Simulation summary

Calculations on CaZnIn₅ in P4/mmm with r²SCAN yield a resistivity times mean free path along worst axis of 13.0 ×10⁻¹⁶ Ω m².

With r²SCAN+U+rVV10, we obtain for Cu₂AsCl₆ in C2/c an electrons per atom (filled shells, Cu 3d) of 9.6, a band centre from the Fermi level (filled shells, Cu 3d) of -2.78 eV, an electrons per atom (filled shells, As 4s) of 1.6, a band centre from the Fermi level (filled shells, As 4s) of -9.17 eV, an electrons per atom (filled shells, As 4p) of 2.2 and an electrons per atom (filled shells, Cl 3p) of 5.4.